PBE gives HfWN2 in P-6m2 (+4.5% shear strain between [0001] and [11-20]) an electronic density of states near the Fermi level (within about 0.2 eV) of 0.162 states/eV per atom, a mean magnitude of the group velocity on the Fermi surface of 2.586 10⁵ m/s, a strain-induced change in total energy of 12.45 meV atom⁻¹ and a shearing stress of 7.899 GPa.
LAK gives gamma′-Fe4C an electronic density of states near the Fermi level (within about 0.2 eV) of 0.681 states/eV per atom, a spin polarization near the Fermi level of -63.24 % and a maximum atom-resolved spin moment of 3.136 μB.
PBEsol gives InBSbAs in P3m1 an electronic density of states near the Fermi level (within about 0.2 eV) of 0.407 states/eV per atom and a mean magnitude of the group velocity on the Fermi surface of 7.550 10⁵ m/s.
LDA gives hexagonal InVTe4 in P-6m2 (remark: doubtful) an electronic density of states near the Fermi level (within about 0.2 eV) of 0.853 states/eV per atom.